Cd2MgO3(11-20) (P3m1, trigonal), d_slab = 3.4 Å by HSE06@PBE → electron affinity (EA) 3.7 eV
orthorhombic magnesium silicon nitride(100) (Pna2_1, orthorhombic), d_slab = 13.3 Å by PBE → electron affinity (EA) 2.6 eV
Bi6Te6SeS2, sheet by PBE → electron affinity (EA) 4.5 eV
In4SSe2Te (Cm, monoclinic), 2D form, 2-layer by PBE (remark: doubtful) → electron affinity (EA) 4.1 eV
MoSeTe (P3m1, trigonal), 2D form, 2-layer by PBE+D3(BJ) (remark: doubtful) → electron affinity (EA) 4.7 eV
Cd3Mg3S3SeTe2(10-10) (P31m, trigonal), d_slab = 6.5 Å by RPBE → electron affinity (EA) 3.3 eV
hexagonal yttrium oxysulfide(11-20) (P-3m1, trigonal), d_slab = 3.8 Å by LDA → electron affinity (EA) 2.7 eV
rocksalt sodium fluoride(001) (Fm-3m, cubic), d_slab = 9.0 Å by HSE06@PBE → electron affinity (EA) 0.8 eV
GeSSnTe(010) (Cm, monoclinic), d_slab = 4.2 Å by WC → electron affinity (EA) 3.8 eV
ceria (CeO2) (I4_1/amd, tetragonal), (100) slab, d_slab = 8.5 Å by revPBE+D3(BJ) → electron affinity (EA) 3.6 eV [measured: CeO2 (Fm-3m): electron affinity = 4 eV (from conduction band minimum versus vacuum)]
monoclinic GaInO3(001), d_slab = 11.8 Å by PBEsol+D3 → electron affinity (EA) 5.9 eV
MgPbSe2(11-20) (R-3m, rhombohedral), d_slab = 8.1 Å by PBEsol → electron affinity (EA) 3.5 eV
MgIn2HfO6 (P-3m1), (11-20) surface, 7.0 Å film by HSE06@PBE → electron affinity (EA) 3.7 eV
La3LuO6(11-20) (P3m1, trigonal), d_slab = 3.9 Å by PBE → electron affinity (EA) 1.5 eV
MoS2Se2W (Cm, monoclinic), 2D form, 2-layer by optB88-vdW → electron affinity (EA) 4.2 eV
C2SiV(11-20) (P3m1, trigonal), d_slab = 7.8 Å by r2SCAN → electron affinity (EA) 4.4 eV